Simulation summary

At the optB88-vdW on rev-vdW-DF2 geometries level, an ordered monolayer of the alcohol C12H26O (R-OH → RO* + ½ H2, R = dodecyl) on bare Cu(111) (4.55 molecules per nm², 1 per cell) (remark: not checked against measurements; noisy by about 0.05 eV) shows a work function of the uncoated surface of 5.06 eV.